DFT results

With HSE, we obtain for the (111) surface of Bi4V2O11 [Cm] (ending in half a plane of O over Bi and Bi, from the bulk band edges) a VBM depth below vacuum of 6.17 eV.